## MgZnO2 in P4/mmm, tetragonal, (110) biaxial strain, ε = +0.8%
WC results
average volume per atom: 10 Å^3/atom

## TaTiSi in P3m1, trigonal
PET-OMAD-S (machine-learned potential) results
average volume per atom: 16 Å^3/atom

## Pb2NH in R-3m, rhombohedral
vdW-DF2 results
C13: 25.64 GPa
C33: 52.88 GPa
C44: 18.12 GPa
Poisson's ratio ν_H in the Hill approximation: 0.290
polycrystalline longitudinal sound velocity: 2.781 km/s
speed of sound (shear waves, polycrystal): 1.512 km/s

## HfTaNb2N4 in P-6m2, hexagonal
r²SCAN results
E_f: -1.4 eV/atom

## GaN, (0001) biaxial strain, ε = -1%
SCAN results
total energy per atom referenced to zero strain: 3.521 meV/atom
average in-plane stress (σ_xx + σ_yy)/2 (tensile > 0): -4.628 GPa

## diamond (C), +0.8% [001] uniaxial strain
PET-OMAD-S (machine-learned potential) results
min. optical phonon freq. at Γ (imag. as negative): 1265 cm^-1
κ_l,avg (300 K): 1979 W/mK
κ_lat ⊥ c at 300 K: 1959 W/mK
lattice thermal conductivity κ_L along c at 300 K: 2019 W/mK
isotopically pure lattice thermal conductivity κ_pure at 300 K, averaged over x, y and z: 2661 W/mK
experiment: unstrained C (diamond, Fd-3m): thermal conductivity = 2000 W/(m K) (type I), thermal conductivity = 2000 W/(m K), thermal conductivity = 2000 W/(m K) (293 K)

## CoTiAl3 in P3m1, trigonal
PET-OMat-S (machine-learned potential) results
min. optical phonon freq. at Γ (imag. as negative): 153.7 cm^-1

## InGaN2 in P-4m2, tetragonal
GGA-PBEsol results
a: 3.336 Å
c-axis length: 4.784 Å
crystal density: 6.627 g/cc
average nearest-neighbor distance: 2.014 Å

## GaBAs2 in P-4m2, tetragonal, -2.4% [110] uniaxial strain
PET-MAD-S 1.6 (machine-learned potential) results
average volume per atom: 18 Å^3/atom

## TiTa2Ru3 in P4/mmm
r²SCAN results
E_f: -0.5 eV/atom

## HfSnO4 in I4_1md, tetragonal
GGA-PBEsol results
polycrystalline longitudinal sound velocity: 6.424 km/s
speed of sound (shear waves, polycrystal): 3.420 km/s
Θ_D (elastic): 492.5 K

## fluorite-type NbH2 in Fm-3m
PET-OMat-S (machine-learned potential) results
remark: without LO-TO splitting
highest optical phonon frequency at Γ: 1282 cm^-1

## TiSiSe in P4/nmm
GGA-PBEsol results
G_VRH: 92.41 GPa
VRH-averaged elastic modulus E: 222.6 GPa
C11: 250.4 GPa
C12: 85.54 GPa
C13: 73.03 GPa
C33: 181.3 GPa

## ZrPtGe in F-43m
PET-OMAD-S (machine-learned potential) results
polycrystalline longitudinal sound velocity: 4.683 km/s
speed of sound (shear waves, polycrystal): 2.381 km/s
Θ_D (elastic): 296.6 K

## Al2BP3 in I-4m2, -0.5% uniaxial strain along [100]
DFT-LDA results
m_h* (harmonic average over directions): 0.332 m_0

## YLuCo6B4 in P6/mmm, hexagonal
PET-OMAD-S (machine-learned potential) results
bulk modulus K: 211 GPa